{"formula": "Na1 Sb1 Se2", "sg": "P41212", "xc": "r2SCAN+rVV10", "formation energy [eV atom⁻¹]": -0.7}
{"formula": "Mn1 O6 Ru2", "sg": "P63/mcm", "xc": "r2SCAN+U", "formation energy [eV atom⁻¹]": -1.3}
{"formula": "Ba1 S3 V1", "sg": "P4/mmm", "xc": "r2SCAN meta-GGA", "formation energy [eV atom⁻¹]": -1.5}
{"formula": "Au1 Pt2 Y1", "sg": "P4/mmm", "xc": "r2SCAN meta-GGA", "formation energy [eV atom⁻¹]": -1.0}